First-principles data

## orthorhombic CrB, shear strain of +3% between the [001] and [100] directions
rev-vdW-DF2 results
density of electronic states g(E) within roughly 0.2 eV on either side of the Fermi level: 0.675 states/eV per atom
average electron speed at the Fermi level: 3.334 10⁵ m/s

## NbAu2 in P6/mmm
DFT (PBEsol) results
bulk modulus B: 206 GPa

## A15 Nb3Sn, +3% biaxial (001) strain at constant perpendicular cell length
WC results
density of electronic states g(E) within roughly 0.2 eV on either side of the Fermi level: 1.387 states/eV per atom

## ordered Sc2Ni3Si0.5Ge0.5 in P-3m1, +1.6% [11-20] uniaxial strain
DFT (PBEsol) results
average volume per atom: 13.8 A^3/atom

## Gd3FeIn in Pm-3m
DFT (r2SCAN) results
remark: doubtful
average volume per atom: 27.8 A^3/atom

## Rh2RuAl4 in R3m
optB86b-vdW results
remark: doubtful: the average over energy may be far from the value at the Fermi level itself, and can even change the other way
density of electronic states g(E) within roughly 0.2 eV on either side of the Fermi level: 0.634 states/eV per atom

## V2GaC in R-3m
PET-MAD-S 1.6 (machine-learned potential) results
arithmetic mean of the Voigt and Reuss shear moduli: 103.4 GPa
VRH-averaged elastic modulus E: 251.9 GPa
elastic stiffness coefficient c11: 280.8 GPa
elastic stiffness coefficient c12: 47.70 GPa
elastic stiffness coefficient c13: 102.5 GPa
elastic stiffness coefficient c33: 283.1 GPa

## AgIn4I5 in R-3m
DFT (PBEsol) results
lowest zone-centre optic mode frequency (negative when imaginary): 25.29 cm⁻¹

## ZrTl6 in Fm-3m
hybrid DFT (HSE06) results
bulk modulus B: 46 GPa

## FeSbO4 in I41md, -1.2% biaxial strain in the (001) plane
DFT (PBEsol) results
net magnetization: 0.00 μ_B/atom

## MnPt7 in Cmmm
WC results
net magnetization: 0.53 μ_B/atom

## WMo2ReS8, nanosheet, uniaxial Δa/a_0 = -1%, with a the shortest lattice vector
DFT (PBEsol) results
work function: 4.09 eV

## CsHgNO3Cl2 in P63/mmc, +1% isotropic strain within the (10-10) plane
DFT (r2SCAN) results
electron effective mass m*: 1.08 mₑ

## InAl3As2P2 in Pm
vdW-DF2 results
computed smallest direct gap: 1.829 eV

## ordered In0.5Ga0.5P0.5As0.5 in Pmn21
HSE06@PBE results
computed smallest direct gap: 1.190 eV

## Sr3PSb in Pmmn
DFT (PBEsol) results
energy at which optical absorption first reaches 10 per micrometre: 1.624 eV
reflectance at 589 nm: 39.63 %
refractive index at a wavelength of 589 nm: 3.723
imaginary part of the refractive index at 589 nm: 1.537
refractive index at a wavelength of 193 nm: 1.157
imaginary part of the refractive index at 193 nm: 1.632

## MgAgCl3 in P21/m
AK13 results
electron effective mass m*: 0.72 mₑ

## MnAg2 in C2/m
mBEEF results
density of electronic states g(E) within roughly 0.2 eV on either side of the Fermi level: 0.404 states/eV per atom
maximum local spin moment: 4.205 μB

## ordered Ga0.6Al0.4P0.2Sb0.8 in R3m
DFT (r2SCAN) results
average volume per atom: 27.4 A^3/atom

## SrPbMo2O8 in I-4
DFT (r2SCAN) results
heat of formation: -2.42 eV/atom

## YSc2In2N5 in R3m, +2.25% axial strain along [0001] at fixed cross-section
DFT (PBEsol) results
reciprocal of the direction-averaged inverse hole effective mass: 0.414 mₑ
energy relative to the unstrained structure: 6.429 meV per atom
uniaxial stress (tension positive): 7.637 GPa

## Sr4CuAg3Zn2 in Cm, +2% isotropic strain within the (001) plane
DFT (PBEsol) results
density of electronic states g(E) within roughly 0.2 eV on either side of the Fermi level: 0.513 states/eV per atom
energy relative to the unstrained structure: 4.321 meV per atom
direction-averaged in-plane stress σ_ip (positive for tension): 1.318 GPa

## ordered Sr0.5Ca0.5Ni2F6 in C2/m, +2% isotropic strain within the (001) plane
hybrid DFT (HSE06) results
computed E_gap: 6.29 eV

## Y4SnTe4 in C2/m, +1.5% biaxial (100) strain at constant perpendicular cell length
MACE-MPA-0 (machine-learned potential) results
energy relative to the unstrained structure: 3.661 meV per atom
direction-averaged in-plane stress σ_ip (positive for tension): 1.143 GPa